DFT results

HfMgB₄ in P6/mmm, No. 191 by r2SCAN meta-GGA -> flat-surface solar absorptance 54 %, Q_LSP (−ε′/ε″) at 633 nm 0.00, 633 nm reflectivity 39 %, polarised reflectance contrast ΔR at 633 nm 9 points, ratio of the two largest principal plasma energies (smaller/larger) 0.84
2H-WSe2 in P63/mmc by r2SCAN+rVV10 -> density 9.15 g/cm³, decomposition energy (negative if stable) -614 meV/atom, cohesive energy per atom 5.21 eV per atom; vs expt.: density = 9.2 g/cm³, cohesive energy = 5.13 eV per atom (heats of formation)